bare copper(111), HfCl4 adsorbed on a full inhibitor layer of benzenethiol (bound by PhSH → C6H5S* + ½ H2; 5.4 per nm²), supercell area of 1.48 nm² by r²SCAN+rVV10 (remark: not checked against measurements) → adsorption energy for molecular (undissociated) adsorption, negative if favorable -0.34 eV